Simulation summary

CoPd (space group R-3m), at 10 GPa by PBEsol+DMFT (remark: doubtful: the cells may be in different spin or electronic states, so their differences needn't come from the stated change) -> largest paramagnetic-state d-shell local moment at long times 1.840 μ_B, max. d-shell μ_inst 1.948 μ_B
iron iridium nickel silicide Fe2Ir5Ni2Si (space group P4/mmm) by PBEsol+DMFT -> largest paramagnetic-state d-shell local moment at long times 1.200 μ_B, max. d-shell μ_inst 2.149 μ_B, quasiparticle mass enhancement factor m*/m_b 1.869
indium manganese vanadium fluoride InMnVF6 (space group P312), -3.6% uniaxial strain along [11-20], other dimensions held by PBEsol+DMFT -> largest paramagnetic-state d-shell local moment at long times 4.909 μ_B, max. d-shell μ_inst 4.918 μ_B
FeS (space group P-6m2) by PBEsol+DMFT (remark: not the ground state) -> largest paramagnetic-state d-shell local moment at long times 1.829 μ_B, max. d-shell μ_inst 2.387 μ_B, quasiparticle mass enhancement factor m*/m_b 3.782
Cs2NaCoC6N6 (space group Fm-3m), +1.2% biaxial strain in the (001) plane by PBEsol+DMFT -> largest paramagnetic-state d-shell local moment at long times 0.039 μ_B, max. d-shell μ_inst 1.256 μ_B
hafnium ruthenium carbide HfRu3C (space group Pm-3m), -1.6% biaxial strain in the (110) plane by PBEsol+DMFT -> largest paramagnetic-state d-shell local moment at long times 0.075 μ_B, max. d-shell μ_inst 1.517 μ_B, quasiparticle mass enhancement factor m*/m_b 1.167
BaVS3 (space group Pm-3m), at 6 GPa by PBEsol+DMFT -> largest paramagnetic-state d-shell local moment at long times 0.376 μ_B, max. d-shell μ_inst 1.830 μ_B, quasiparticle mass enhancement factor m*/m_b 1.327
Co9ZnGa2 (space group P4/mmm), -3% biaxial strain in the (001) plane by PBEsol+DMFT -> largest paramagnetic-state d-shell local moment at long times 0.805 μ_B, max. d-shell μ_inst 1.572 μ_B, quasiparticle mass enhancement factor m*/m_b 2.330
nickel palladium tin antimonide Ni6Pd2Sn3Sb (space group Pmm2) by PBEsol+DMFT -> largest paramagnetic-state d-shell local moment at long times 0.074 μ_B, max. d-shell μ_inst 0.978 μ_B, quasiparticle mass enhancement factor m*/m_b 1.340
Hf-Fe-Al compound HfFeAl5 (space group P4/mmm) by PBEsol+DMFT -> largest paramagnetic-state d-shell local moment at long times 0.197 μ_B, max. d-shell μ_inst 1.636 μ_B, quasiparticle mass enhancement factor m*/m_b 1.181
hcp Co by PBEsol+DMFT -> largest paramagnetic-state d-shell local moment at long times 0.675 μ_B, max. d-shell μ_inst 1.597 μ_B, quasiparticle mass enhancement factor m*/m_b 2.066
Zr-Fe-Ni compound Zr2FeNi9 (space group P4/mmm) by PBEsol+DMFT -> largest paramagnetic-state d-shell local moment at long times 2.730 μ_B, max. d-shell μ_inst 2.888 μ_B
Sc-Ru-Ir-Al compound Sc3RuIr2Al3 (space group P-62m) by PBEsol+DMFT -> largest paramagnetic-state d-shell local moment at long times 0.034 μ_B, max. d-shell μ_inst 1.404 μ_B, quasiparticle mass enhancement factor m*/m_b 1.016
Ni2CuIn (space group P4/mmm) by PBEsol+DMFT -> largest paramagnetic-state d-shell local moment at long times 0.061 μ_B, max. d-shell μ_inst 0.967 μ_B, quasiparticle mass enhancement factor m*/m_b 1.355
V-Co compound V3Co2 (space group P4/mmm) by PBEsol+DMFT -> largest paramagnetic-state d-shell local moment at long times 0.769 μ_B, max. d-shell μ_inst 1.963 μ_B, quasiparticle mass enhancement factor m*/m_b 1.888
gallium cobalt fluoride GaCoF6 (space group R-3) by PBEsol+DMFT -> largest paramagnetic-state d-shell local moment at long times 3.819 μ_B, max. d-shell μ_inst 3.840 μ_B
VTi2SiC4 (space group P3m1) by PBEsol+DMFT -> largest paramagnetic-state d-shell local moment at long times 0.240 μ_B, max. d-shell μ_inst 1.690 μ_B, quasiparticle mass enhancement factor m*/m_b 1.171
Mg-Hf-Ti-Ag compound Mg3HfTi2Ag6 (space group Cmmm), +1% uniaxial strain along [100] by PBEsol+DMFT -> largest paramagnetic-state d-shell local moment at long times 0.775 μ_B, max. d-shell μ_inst 1.815 μ_B, quasiparticle mass enhancement factor m*/m_b 1.540
sodium chromium sulfide NaCrS2 (space group P-3m1) by PBEsol+DMFT -> largest paramagnetic-state d-shell local moment at long times 3.079 μ_B, max. d-shell μ_inst 3.289 μ_B
CaTaNbRu3 (space group I4/mmm) by PBEsol+DMFT -> largest paramagnetic-state d-shell local moment at long times 0.081 μ_B, max. d-shell μ_inst 1.698 μ_B, quasiparticle mass enhancement factor m*/m_b 1.130
Ir-Co compound IrCo3 (space group C2/m) by PBEsol+DMFT -> largest paramagnetic-state d-shell local moment at long times 0.713 μ_B, max. d-shell μ_inst 1.631 μ_B, quasiparticle mass enhancement factor m*/m_b 2.040
vanadium chromium magnesium boride VCr2MgB4 (space group Pmmm) by PBEsol+DMFT -> largest paramagnetic-state d-shell local moment at long times 0.311 μ_B, max. d-shell μ_inst 1.953 μ_B, quasiparticle mass enhancement factor m*/m_b 1.314
Re3TiS4Te4 (space group R3m) by PBEsol+DMFT -> largest paramagnetic-state d-shell local moment at long times 0.129 μ_B, max. d-shell μ_inst 1.558 μ_B, quasiparticle mass enhancement factor m*/m_b 1.031
rhombohedral perovskite LaCuO3, -0.5% biaxial strain in the (0001) plane by PBEsol+DMFT -> largest paramagnetic-state d-shell local moment at long times 0.103 μ_B, max. d-shell μ_inst 0.941 μ_B, quasiparticle mass enhancement factor m*/m_b 1.319
Ni-Ag-Sn compound NiAgSn6 (space group R-3) by PBEsol+DMFT -> largest paramagnetic-state d-shell local moment at long times 0.000 μ_B, max. d-shell μ_inst 0.933 μ_B, quasiparticle mass enhancement factor m*/m_b 1.026
V-Zn-Ga compound VZnGa (space group P6_3/mmc) by PBEsol+DMFT -> largest paramagnetic-state d-shell local moment at long times 1.338 μ_B, max. d-shell μ_inst 2.329 μ_B, quasiparticle mass enhancement factor m*/m_b 2.594
Ti2S2SeTe (space group Pm) by PBEsol+DMFT -> largest paramagnetic-state d-shell local moment at long times 0.126 μ_B, max. d-shell μ_inst 1.513 μ_B, quasiparticle mass enhancement factor m*/m_b 1.137
Pd3Ni2AgIn2 (space group R3m) by PBEsol+DMFT -> largest paramagnetic-state d-shell local moment at long times 0.488 μ_B, max. d-shell μ_inst 1.026 μ_B, quasiparticle mass enhancement factor m*/m_b 2.278
cobalt nickel arsenide CoNiAs (space group P-62m) by PBEsol+DMFT -> largest paramagnetic-state d-shell local moment at long times 0.276 μ_B, max. d-shell μ_inst 1.433 μ_B, quasiparticle mass enhancement factor m*/m_b 1.543
Au-Pd-Ag compound Au2PdAg (space group Fm-3m) by PBEsol+DMFT -> largest paramagnetic-state d-shell local moment at long times 0.008 μ_B, max. d-shell μ_inst 0.622 μ_B, quasiparticle mass enhancement factor m*/m_b 1.014
Rh2CoAs (space group I4/mmm), on the lattice of Rh2CoSb by PBEsol+DMFT -> largest paramagnetic-state d-shell local moment at long times 1.657 μ_B, max. d-shell μ_inst 1.906 μ_B
TaRu (space group Cmcm) by PBEsol+DMFT -> largest paramagnetic-state d-shell local moment at long times 0.000 μ_B, max. d-shell μ_inst 1.488 μ_B, quasiparticle mass enhancement factor m*/m_b 1.055